indium gallium oxide (amorphous, 2 In per 1 Ga), O atom (bonded to 2 In and 1 Ga; to 3 In and 1 Ga without the defect; 3.57 Å from the defect) at an O vacancy (charge +2; the missing O was bonded to 2 In and 1 Ga; nearest metals Ga at 2.0 Å, In at 2.3 Å, In at 2.6 Å, Ga at 2.9 Å and Ga at 3.7 Å) | r2SCAN (remark: such values missed their lab check; a learned potential made the glass) | ¹⁷O quadrupole coupling constant (C_Q): 4.37 MHz | EFG asymmetry parameter η: 0.62
a-SiO₂ surface at a coverage of 4.1 OH/nm², band of the umbrella of CH3 bonded to O (one mode per cell) at the reacting site after the step O-H* + SiMe3(OMe) → O-SiMe2(OMe)* + CH4, cell covering 1.5 square nanometres | r²SCAN+rVV10 (remark: such values missed their lab check in r2SCAN+rVV10; one small patch, and a learned potential made the glass; the product may have lower forms) | ω_harm: 1471 cm⁻¹
enol-form 1,1,1,5,5,5-hexafluoroacetylacetone on bare Pt(111), adsorbed without dissociation, 0.94/nm² | r²SCAN+rVV10 | adsorption-induced deformation energy of the surface: 0.39 eV | E_def(adsorbate): 1.97 eV | E_int between the deformed adsorbate and surface: -4.02 eV | non-local van der Waals contribution to the adsorption energy: -0.88 eV
the transition state of the gas-phase ligand exchange AlF3 + BBr3 → AlBrF2 + BBr2F, singlet path, step 2 of 2 | ωB97X-D3(BJ) | scissile Al–F bond distance: 1.88 Å | Al-F Mayer bond order (bond broken by the reaction): 0.49 | scissile B–Br bond distance: 2.45 Å | B-Br Mayer bond order (bond broken by the reaction): 0.47 | distance between the Al and Br atoms that become bonded in the reaction: 2.31 Å | Mayer bond index of the Al-Br bond that the reaction creates: 0.90
H substituting for one Ru atom at a depth of 4.6 Å in Ru(101̄0), H off-centre in the vacancy, vacancy formation energy included | rev-vdW-DF2 | vertical position of H above the clean surface's outermost atoms: -4.59 Å | H displacement from the ideal lattice site: 1.14 Å | r(H–nearest Ru): 1.85 Å | q_Bader(H): -0.14 e | largest shift in a host atom's position: 0.06 Å
gaseous GaH2, name: gallium dihydride | binary-encounter-Bethe (BEB) theory on Hartree-Fock orbitals with an ωB97M-V threshold (remark: this method missed its lab check) | σ_max (total electron-impact ionization): 4.39 Å²
indium gallium oxide (amorphous, 1 In per 5 Ga), Ga atom (bonded to 5 O at 1.88 to 1.98 Å) (the higher in coupling of 2 such), defect-free, melt-quenched sample 7 | HSE06 on r²SCAN geometries (remark: such values missed their lab check; a learned potential made the glass) | NQCC C_Q for Ga-71: 19.5 MHz
clean InP(110), surface In atom (bonded to 3 P, and to O of the adsorbate; 0.3 Å below the adsorbate-free surface's top heavy atom) beside reacted RuO4 (split into O3Ru (on In and P) and O (on In and P)), adsorbed at a surface density of 0.68 × 10¹⁴ per cm² | HSE06 ΔSCF on r²SCAN+rVV10 geometries (remark: its lab check passed, but had no case like this; its calibration, in a metal, may not carry over; other products may be lower) | binding energy E_b of the indium 3d5/2 level with respect to the vacuum level of the surface without adsorbates (calibrated to one measured line): 449.04 eV
monolayer MoS2, with one top S in 16 missing, reaction WF6 → WF5* + F* (dissociative adsorption), 1.40 nm² cell | RPBE//r²SCAN+rVV10 (remark: r2SCAN+rVV10 missed its lab check on barriers; the saddle covers only part of the step) | surface reaction barrier from the adsorbed reactant, E_act: 1.89 eV | ΔE‡ measured from the infinitely separated reactants: 2.09 eV | activation energy of the reverse reaction: 0.41 eV | overall kinetic barrier (largest cumulative energy climb between any state and a later one): 2.09 eV
anatase TiO₂ with 3 Ti replaced by B plus 1 B interstitial per 16 f.u., most favorable arrangement found, P1 symmetry, no external stress | DD-PBE0 on r²SCAN+rVV10 geometries (remark: not checked against measurements) | computed bandgap: 4.4 eV
amorphous In-Ga-Zn-O (In:Ga:Zn = 1:1:2), O atom (of a hydroxyl; neighbours Zn at 1.97 Å (which has 4 O), Zn at 2.00 Å (4 O), Zn at 2.38 Å (4 O); H at 0.982 Å; 0.98 Å from the defect) at interstitial H (charge +1; as a hydroxyl; nearest metals Zn at 2.3 Å, Zn at 2.4 Å, Ga at 2.8 Å, Zn at 3.1 Å and Ga at 3.2 Å) | LAK with a full core hole on r²SCAN geometries (remark: such values missed their lab check; a learned potential made the glass) | chemical shift of the O K absorption edge onset vs. the same atom with the defect absent: 1.68 eV | defect-induced shift of the same atom's O K-edge absorption centroid: 0.78 eV
monoclinic HfO2 (space group P21/c), Lu on Hf's site next to Ti on Hf's site, charge +1, spin 1, about C1 symmetry, nucleus: O with 2 Hf at 2.13 to 2.21 Å and 1 Lu at 2.30 Å, 5.09 Å from the atom with the most spin | HSE06 | smallest-magnitude principal value of the ¹⁷O hyperfine tensor: 36.5 MHz | principal component of A(¹⁷O) with the second-largest magnitude: 37.1 MHz | largest-magnitude principal value of the ¹⁷O hyperfine tensor: -142 MHz | core-polarization contribution to the ¹⁷O isotropic hyperfine coupling constant: 50.7 MHz
gallium zinc oxide (amorphous, 5 Ga per 1 Zn), O atom (bonded to 2 Ga and 2 Zn at 1.91 to 2.12 Å), defect-free, melt-quenched sample 4 | r2SCAN (remark: such values missed their lab check; a learned potential made the glass) | ¹⁷O quadrupole coupling constant (C_Q): -2.32 MHz | EFG asymmetry parameter η: 0.62
Si₀.₅Ge₀.₅(100)-p(2×2) (clean, asymmetric-dimer model), Hf atom (bonded to 4 N, and to 2 Ge of the surface) of intact adsorbed Hf(NMe2)4, adsorbed at a surface density of 0.82 × 10¹⁴ per cm² | r²SCAN on r²SCAN+rVV10 geometries (remark: one random arrangement of the alloy; a bond of the surface opens) | Bader charge on Hf in the ground state: 2.25 e
TiAlN₂ (space group I4₁/amd), Rh dopant on a N site (RhN), atomically ordered alloy | r2SCAN (remark: not checked against measurements) | E_sol(Rh) vs. bulk Rh and N₂: 8.19 eV
W_Al defect in the topmost plane of the Al-terminated (100) surface of NiAl | r²SCAN+rVV10 on rescaled rev-vdW-DF2 geometries (remark: the same calculation in rev-vdW-DF2 missed its lab check on pure metals; the clean slab may be magnetic) | substitutional energy of W at the Al site (μ_W and μ_Al from the pure solids): 2.88 eV